180° DW on (31-40) in wurtzite-type GaN, kinked IDB*, kink spacing 3½ cells, migrating by kink motion, +4% biaxial strain perpendicular to the polar axis by HSE06 on r²SCAN+rVV10 geometries (remark: not checked against measurements) => DW energy 271.6 mJ/m², activation energy per unit area for moving the entire domain wall one step 116.6 mJ/m²
180° wall with an (010) wall plane in the polar o-phase (Pca2_1) of ZrO2, half-unit-cell shift of the polar layers, tetragonal pattern preserved, +2% biaxial strain transverse to the polar axis by r²SCAN+rVV10 (remark: not checked against measurements) => DW energy 217.4 mJ/m², wall-migration barrier for the entire wall advancing one step, each O staying in its own cation tetrahedron 39.2 mJ/m², critical field for rigid domain-wall motion at 0 K with oxygen remaining in its cation tetrahedron 2.1 MV/cm, difference in polarization between the two sides of the wall, O staying in its cation tetrahedron 91.0 μC/cm², wall-normal expansion 8 pm
180° wall with an (010) wall plane in the polar o-phase (Pca2_1) of Hf0.982Si0.018O2, tetragonal distortion pattern reversed across the wall, polar layers aligned, Pbca-like at the wall, single random configuration of 168 sites by r²SCAN+rVV10 (remark: not checked against measurements) => DW energy -37 mJ/m², mean barrier for the wall to move one step, held flat (with oxygen staying in its cation tetrahedron) 544 mJ/m²
the 180° domain wall on (11-20) in wurtzite Al0.667Ga0.333N, the armchair inversion boundary, one random arrangement of 240 sites by HSE06 on r²SCAN+rVV10 geometries (remark: not checked against measurements) => DW energy 319 mJ/m², mean barrier for uniform one-step translation of the domain wall without kinks or nuclei 318 mJ/m²
180° DW on (21-30) in wurtzite-type Al0.667Sc0.333N, IDB* wall with one kink per 2.5 unit cells, moving by kink propagation, one random alloy configuration with 216 sites by HSE06 on r²SCAN+rVV10 geometries (remark: not checked against measurements) => DW energy 203 mJ/m²
180° wall with an (010) wall plane in the polar o-phase (Pca2_1) of Zr0.821Ce0.179O2, tetragonal distortion pattern reversed across the wall, polar layers aligned, Pbca-like at the wall, single random configuration of 168 sites by LDA on r²SCAN+rVV10 geometries (remark: not checked against measurements) => DW energy -19 mJ/m², mean barrier for the wall to move one step, held flat (with oxygen crossing the cation plane) 296 mJ/m²
180° DW on (11-20) in wurtzite-type LiI, inversion domain boundary of armchair type, +3% equibiaxial strain ⊥ c by r²SCAN+rVV10 (remark: not checked against measurements) => DW energy 22.9 mJ/m², activation energy per unit area for moving the entire domain wall one step 22.1 mJ/m², depinning field for rigid motion of the whole domain wall at 0 K 11 MV/cm, change in polarization across the domain wall 39.7 μC/cm²
180° DW on (10-10) in wurtzite-type Ga0.750Sc0.250N, IDB*-type inversion domain wall (zigzag), one random occupation of a 216-site cell by LDA on r²SCAN+rVV10 geometries (remark: not checked against measurements) => DW energy 225 mJ/m²
180° DW on (11-20) in wurtzite-type ZnSe, inversion domain boundary of armchair type, +3% equibiaxial strain ⊥ c by r²SCAN+rVV10 (remark: not checked against measurements) => DW energy 133.9 mJ/m², activation energy per unit area for moving the entire domain wall one step 107.8 mJ/m², change in polarization across the domain wall 109.5 μC/cm²
180° wall with an (010) wall plane in the polar o-phase (Pca2_1) of HfO2, with the tetragonal pattern reversed and the polar layers in register, which is locally Pbca, strained across the polar axis by 0% along a and +3% along b by HSE06 on r²SCAN+rVV10 geometries (remark: not checked against measurements) => DW energy 5.9 mJ/m², wall-migration barrier for the entire wall advancing one step, each O staying in its own cation tetrahedron 549.7 mJ/m²
180° DW on (11-20) in wurtzite-type AlP, inversion domain boundary of armchair type, +3% equibiaxial strain ⊥ c by r²SCAN (remark: not checked against measurements) => DW energy 188.5 mJ/m², activation energy per unit area for moving the entire domain wall one step 219.3 mJ/m², change in polarization across the domain wall 172.9 μC/cm²
the 180° domain wall on (010) in polar orthorhombic (Pca21) Hf0.625Zr0.375O2, with the tetragonal pattern reversed and the polar layers in register, which is locally Pbca, one random arrangement of 168 sites by r²SCAN on r²SCAN+rVV10 geometries (remark: not checked against measurements) => DW energy -21 mJ/m², mean barrier for the wall to move one step, held flat (with oxygen staying in its cation tetrahedron) 588 mJ/m²
180° DW on (21-30) in wurtzite-type CuI, kinked IDB*, kink spacing 2½ cells, migrating by kink motion, -3% biaxial strain perpendicular to the polar axis by HSE06 on r²SCAN+rVV10 geometries (remark: not checked against measurements; a lower form on the path isn't counted) => DW energy 67.8 mJ/m²
the 180° domain wall on (11-20) in R3c LiTaO3, the Y wall, at +2% biaxial strain across the polar axis by r²SCAN+rVV10 (remark: not checked against measurements) => DW energy 73.1 mJ/m², activation energy per unit area for moving the entire domain wall one step 17.7 mJ/m², depinning field for rigid motion of the whole domain wall at 0 K 2.2 MV/cm, change in polarization across the domain wall 112.9 μC/cm², wall-normal expansion -1 pm, largest Bloch-like polar displacement in the wall 0.01 Å
180° DW on (10-10) in wurtzite-type CdSe, IDB* (zigzag) inversion domain wall, biaxial strain +3% normal to the polar axis by LDA on r²SCAN+rVV10 geometries (remark: not checked against measurements) => DW energy 84.1 mJ/m², activation energy per unit area for moving the entire domain wall one step 148.6 mJ/m²
180° wall with an (010) wall plane in the polar o-phase (Pca2_1) of Hf0.875Ce0.125O2, tetragonal distortion pattern reversed across the wall, polar layers aligned, Pbca-like at the wall, single random configuration of 168 sites by r²SCAN+rVV10 (remark: not checked against measurements) => DW energy -42 mJ/m², mean barrier for the wall to move one step, held flat (with oxygen crossing the cation plane) 288 mJ/m²